DFT results

InIBr<sub>2</sub> in C2/m by optB86b-vdW → formation energy per atom -0.63 eV atom⁻¹
Sr<sub>2</sub>AlPaO<sub>6</sub> in I4/m by r2SCAN → formation energy per atom -3.47 eV atom⁻¹
AgAl<sub>3</sub>S<sub>5</sub> in Cm by r2SCANh → formation energy per atom -1.07 eV atom⁻¹
copper tantalum sulfide in P-43m by r2SCAN → formation energy per atom -0.65 eV atom⁻¹